{"compound": "InLaNi₂", "space_group": "#51", "system": "geometry optimized at the r²SCAN level, axis convention b < a < c", "method": "PBEsol + Boltzmann transport with a constant mean free path", "remark": "the same calculation in r2SCAN missed its lab check", "ordinary weak-field Hall coefficient at 295 K (negative if electron-like) (field along a) [×10⁻¹⁰ m³/C]": 1.55, "ordinary weak-field Hall coefficient at 295 K (negative if electron-like) (field along b) [×10⁻¹⁰ m³/C]": -2.44, "ordinary weak-field Hall coefficient at 295 K (negative if electron-like) (field along c) [×10⁻¹⁰ m³/C]": 0.047, "ordinary weak-field Hall coefficient at 295 K (negative if electron-like) (averaged over directions) [×10⁻¹⁰ m³/C]": -0.280}
{"compound": "HfO₂ with the antipolar Pbca structure", "system": "in-plane cell vectors of the polar phase's (101) plane scaled by +2% biaxial strain, own orientation of lowest energy", "method": "r2SCAN+rVV10", "remark": "not checked against measurements", "shortest edge of the pseudocubic cell [Å]": 5.025, "middle edge of the pseudocubic cell [Å]": 5.119, "longest edge of the pseudocubic cell [Å]": 5.252}
{"compound": "amorphous In-Ga-Zn oxide (In:Ga:Zn = 2:1:2)", "system": "O atom (neighbours Ga at 1.85 Å (which has 3 O), Ga at 1.88 Å (5 O), Zn at 2.11 Å (4 O), Zn at 2.14 Å (5 O); 3.43 Å from the defect) at an O vacancy (charge +1; the missing O was bonded to 1 In, 1 Ga and 1 Zn; nearest metals Ga at 1.9 Å, Zn at 2.1 Å, Zn at 2.6 Å, In at 3.0 Å and Ga at 3.7 Å)", "method": "HSE06 on r2SCAN geometries", "remark": "not checked against measurements; a learned potential made the glass; this form is never the stable one in HSE06", "isotropic ¹⁷O hyperfine coupling [MHz]": -31.6, "principal ¹⁷O hyperfine value (smallest in size) [MHz]": -21.0, "principal ¹⁷O hyperfine value (middle in size) [MHz]": -21.2, "principal ¹⁷O hyperfine value (largest in size) [MHz]": -52.4}
{"compound": "a-Al₂O₃/a-SiO₂ stack", "system": "Al atom (bonded to 4 O at 1.71 to 1.82 Å; 2.8 Å from the defect's centre; 3.0 Å into the amorphous Al2O3 from the interface) at an O vacancy with added H (charge +1; 0.3 Å into the amorphous Al2O3 from the interface) in a stack", "method": "PBEsol ΔSCF on HSE06 geometries", "remark": "atoms' shifts narrowly missed their lab check; one small model of the interface; includes a wider rearrangement of the stack; the frozen core made Al's shifts 12% off in test molecules", "core-level Al 2p binding-energy shift (relative to the mean line inside the amorphous Al2O3 without the defect) [eV]": 0.62, "initial-state part of the Al 2p shift (relative to the mean line inside the amorphous Al2O3 without the defect) [eV]": 0.54, "final-state (screening) part of the Al 2p shift (relative to the mean line inside the amorphous Al2O3 without the defect) [eV]": 0.08}
{"compound": "Σ25 [001](430) symmetrical tilt grain boundary in face-centered cubic gold", "method": "DFT-PBEsol", "remark": "the same calculation in r2SCAN missed its lab check; may depend on the cell's size", "grain boundary energy [J/m²]": 0.398}
{"compound": "delta-ZnCl₂ (100)", "system": "reaction Zn* + 2 Cl* + 2 THF(g) → Zn vacancy + ZnCl2(THF)2(g) at a top Zn atom (originally bonded to 4 Cl), lateral cell area of 1.82 nm²", "method": "rev-vdW-DF2//r2SCAN+rVV10", "remark": "not checked against measurements", "overall reaction energy per atom removed [eV]": 0.84}
{"compound": "corundum (Al₂O₃)", "system": "Si_Al-Hᵢ associate, charge -1, C3 symmetry, local vibrational mode: the 2nd highest of 2, a bend or wag of H across its bonds to Si and Al, 2-fold degenerate", "method": "PBEsol at r2SCAN's lattice", "harmonic wavenumber [cm-1]": 1249}
{"compound": "a-Si₃N₄ slab terminated by NH₂ (4.3 nm⁻²) and NH (4.3 nm⁻²)", "system": "reaction Ru(tmm)(CO)3 → Ru(tmm)(CO)2* + CO (Ru(tmm)(CO)3 = tricarbonyl(trimethylenemethane)ruthenium) at a full inhibitor layer of methanesulfonic acid (bound by MeSO3H + NH2* → CH3SO3* + NH3; 3.4 per nm²), less one molecule per cell,, lateral cell area: 1.16 nm²", "method": "r2SCAN+rVV10", "remark": "an unconfirmed saddle; one patch of a glass that a learned potential made; the slab has a lower form", "Bader charge of the reacting N atom at the transition state [e]": -1.60, "Bader charge of the reacting Ru atom at the transition state [e]": 0.85, "Bader charge of the reacting C atom at the transition state [e]": 1.15}
{"compound": "HfO₂:(Nb,N) in the polar Pca2₁ phase, 3.12% cation-site Nb and 1.56% anion-site N", "system": "at zero stress, single quasirandom Hf₃₁NbO₆₃N supercell without domain walls, tensor axes: 1 long axis, 3 along P (P = 0 in fluorite)", "method": "DFT-r2SCAN", "remark": "not checked against measurements", "elastic constant C44 [GPa]": 97, "elastic constant C55 [GPa]": 92, "elastic constant C66 [GPa]": 135}
{"compound": "amorphous InGaZnO4 of low density (4.75 g/cm³)", "system": "Ga atom (neighbours O at 1.84, 1.84, 1.85 and 1.85 Å; nearest metal Ga at 2.88 Å; 5.58 Å from the defect) at an O vacancy (charge +1; the missing O was bonded to 1 In, 1 Ga and 2 Zn; nearest metals Zn at 2.1 Å, Ga at 2.2 Å, In at 2.4 Å, Zn at 2.9 Å and Zn at 2.9 Å)", "method": "HSE06 on r2SCAN geometries", "remark": "not checked against measurements; a learned potential made the glass; this method's Ga and In couplings were 30 to 70% too small in two measured radicals; the isotropic part lacks core polarization; this form is never the stable one in HSE06", "isotropic ⁶⁹Ga hyperfine coupling [MHz]": 70.4, "principal ⁶⁹Ga hyperfine value (smallest in size) [MHz]": 67.2, "principal ⁶⁹Ga hyperfine value (middle in size) [MHz]": 67.4, "principal ⁶⁹Ga hyperfine value (largest in size) [MHz]": 76.7}
{"compound": "amorphous phase of In-Ga-Zn-O with 4:1:1 cation stoichiometry", "system": "O atom (of a hydroxyl; neighbours In at 2.07 Å (which has 5 O), In at 2.16 Å (6 O); H at 0.999 Å; 1.0 Å from the defect) at interstitial H (charge +1; as a hydroxyl; nearest metals In at 2.7 Å, In at 2.8 Å, In at 2.9 Å, In at 3.0 Å and In at 3.1 Å)", "method": "LAK with a full core hole on r2SCAN geometries", "remark": "such values missed their lab check; a learned potential made the glass; includes a lasting rearrangement of the glass", "shift of the onset of the O K-edge absorption (relative to the same atom without the defect) [eV]": 2.43, "shift of the centroid of the O K-edge absorption (relative to the same atom without the defect) [eV]": 1.30}
{"compound": "CuCl₂(001) facet", "system": "reaction Cu* + 2 Cl* + Hacac(g) → Cu vacancy + CuCl(acac)(g) + HCl(g) at a top Cu atom (originally bonded to 4 Cl), lateral cell area of 1.67 nm²", "method": "HSE06-D3(BJ)//r2SCAN+rVV10", "remark": "r2SCAN+rVV10 missed its lab check on which materials etch; a lower magnetic state may exist; its electronic state is in doubt", "overall reaction energy per atom removed [eV]": 3.27}
{"compound": "gaseous InH2", "method": "PBE0-D3(BJ)", "dipole moment [D]": 0.42, "HOMO energy [eV]": -5.42, "computed HOMO-LUMO gap [eV]": 2.86, "zero-point energy [kJ/mol]": 23.4, "standard entropy at 298 K [J/(mol K)]": 234, "harmonic wavenumber of the strongest infrared band [cm-1]": 1686}
{"compound": "MoSi₂", "space_group": "#139", "system": "decohesion between adjacent (111) planes, C11b structure, cleaved between layers 0.37 Å apart, both surfaces Si-terminated", "method": "DFT-r2SCAN", "rigid separation energy (at a rigid opening of 1.4 Å) [J/m²]": 4.104, "rigid separation energy (at a rigid opening of 1.9 Å) [J/m²]": 4.749, "rigid separation energy (at a rigid opening of 2.6 Å) [J/m²]": 5.095, "rigid separation energy (at a rigid opening of 3.6 Å) [J/m²]": 5.245, "rigid separation energy (rigidly separated, far apart) [J/m²]": 5.307}
{"compound": "TaRh2", "space_group": "Pnma", "system": "r2SCAN structure, axes b < a < c", "method": "DFT-r2SCAN", "ballistic conductance per area (across the (111) plane) [×10¹⁵ S/m²]": 0.305}
{"compound": "OH-terminated amorphous Ta₂O₅ (4.7 OH nm⁻²)", "system": "reaction O-H* + HfCp(NMe2)3 → O-Hf(C5H5)(NMe2)2* + HNMe2 (HfCp(NMe2)3 = (cyclopentadienyl)tris(dimethylamido)hafnium), lateral cell area: 1.27 nm²", "method": "r2SCAN+rVV10", "remark": "one patch of a glass that a learned potential made; the slab has a lower form", "length of the new Hf-O bond in the product [Å]": 2.02}
{"compound": "reaction MoCpN(CO)2* → MoN(CO)2* + (Cp)* on Mo(110)", "method": "optB88-vdW//rev-vdW-DF2", "remark": "the same calculation in rev-vdW-DF2 missed its lab check; only an estimate, as no saddle converged", "activation barrier from the adsorbed reactant [eV]": 2.25}
{"compound": "(415̄4) twin boundary of HCP Ru", "method": "LAK + Landauer transport", "remark": "the same calculation in r2SCAN missed its lab check", "specific resistance [fΩ m²]": 0.632, "mean electron reflection probability [%]": 50.5, "Landauer conductance per area [×10¹⁵ S/m²]": 0.7991}
{"compound": "the reaction Ti(CH3CH(CH3)O)3(NH2)* → Ti(CH3CH(CH3)O)3* + NH2* on N/Ti-terminated TiN(100)", "method": "optB88-vdW//rev-vdW-DF2", "remark": "this method puts whole depositions too far uphill", "reaction energy (each species adsorbed separately) [eV]": 1.63}
{"compound": "(101) surface of α-cristobalite SiO₂ with a single-silanol density of 4.9 nm⁻²", "system": "etch step (*O)3SiF + HCl(g) + H2O(g) → (*O)2SiClF + *OH + H2O(g) (HCl breaking the Si-O back bond, with H2O as the proton's relay), periodic slab with a lateral area of 1.63 nm²", "method": "HSE06-D3(BJ)//r2SCAN+rVV10 with a ωB97M-V cluster correction", "remark": "not checked against measurements", "co-adsorption energy of both molecules before reaction (negative if bound) [eV]": -0.74, "reaction energy (from the separated reactants to the separated products) [eV]": 0.85, "reaction energy (from the separated reactants to the adsorbed products, before desorption) [eV]": 0.29}
{"compound": "polar orthorhombic ZrO₂ (space group Pca2_1) with 6.25% of the cations replaced by Y and 6.25% by Nb", "system": "zero stress, one Zr₂₈Y₂Nb₂O₆₄ SQS supercell, coherent switching path through the t-phase", "method": "r2SCAN+rVV10", "remark": "not checked against measurements; probably an upper bound", "switching barrier [meV per formula unit]": 30.9}
{"compound": "wurtzite Zn₀.₆₇Mg₀.₃₃O alloyed with Be at 16.7% of the cation sites", "system": "stress-free, Zn₂₄Mg₁₆Be₈O₄₈ SQS supercell, one configuration", "method": "DFT-r2SCAN", "remark": "not checked against measurements", "longitudinal sound speed along c at open circuit [km/s]": 7.25}
{"compound": "LiNbO₃", "space_group": "#161", "system": "LiNbO₃-type phase, under pure shear stress on (112̄0) along [11̄00]", "method": "DFT-PBEsol", "true shear stress (at 1.4% shear strain) [GPa]": 0.95, "true shear stress (at 3.5% shear strain) [GPa]": 2.38, "true shear stress (at 7% shear strain) [GPa]": 4.70, "true shear stress (at 10.5% shear strain) [GPa]": 6.78, "true shear stress (at 14% shear strain) [GPa]": 8.31, "true shear stress (at 17.5% shear strain) [GPa]": 9.00}
{"compound": "Ni(CH₃CH(CH₃)NCHCNCH(CH₃)CH₃)(ads) on NiSi₂(111) with outermost Si layer", "method": "rev-vdW-DF2", "remark": "this method missed its lab check", "formation energy (against Ni(s), CH4(g), NH3(g) and H2(g)) [eV]": 6.36}